{"formula": "bulk YF3", "sg": "Pnma", "case": "etch reaction YF3(s) + 2 H(Me2amd)(g) → YF(Me2amd)2(g) + 2 HF(g) (Me2amd = N,N'-dimethylacetamidinate)", "xc": "HSE06-D3(BJ)//r²SCAN+rVV10", "remark": "only r2SCAN+rVV10 has a lab check's verdict", "overall reaction energy per removed atom [eV]": 4.79}